{"compound": "isolated Al adatom on C2/m-phase CuAl(100) with Al/Cu termination", "system": "most stable ideal bulk termination, β = 125° cell setting", "method": "GGA-PBEsol", "remark": "the same calculation in r2SCAN missed its lab check on pure metals' adatoms; this ideal face wouldn't be stable in equilibrium", "migration barrier (along [0-10]) [eV]": 0.35, "activation energy of diffusion, formation plus migration (along [0-10], stoichiometric crystal at 300 °C) [eV]": 0.66}